orthorhombic Mg3SeS2 (001) (space group Immm), terminated by half a layer of MgSe, with S beneath / DFT-r2SCAN / outward relaxation of surface Mg atoms relative to the slab center: -0.36 angstrom / outward relaxation of surface Se atoms relative to the slab center: 0.05 angstrom
monoclinic CoSF (110) (space group P2/m), F-terminated, with S beneath / DFT-r2SCAN / outward relaxation of surface F atoms relative to the slab center: -0.20 angstrom
Al4SiC4 (space group P63mc), (11-20) surface, ending in Al4SiC4 over Al4SiC4 / DFT-r2SCAN / outward relaxation of surface Si atoms relative to the slab center: -0.37 angstrom
trigonal Ti6ON2 (0001) (space group P-31m), terminated by 3 Ti, with ON2 beneath / DFT-r2SCAN / outward relaxation of surface Ti atoms relative to the slab center: -0.04 angstrom